First-principles data

Q: What does PET-OMat-S (machine-learned potential) give for intermetallic W7Mo5 (C2/m)?
A: The VRH shear modulus G is 132.6 GPa, the Young's modulus (Voigt–Reuss–Hill average) is 342.8 GPa, the Poisson's ratio (Hill) is 0.292, the longitudinal sound velocity vl (polycrystalline) is 5.440 km/s, the transverse elastic wave velocity in the polycrystal is 2.947 km/s and the Debye temperature from elastic constants is 388.5 K.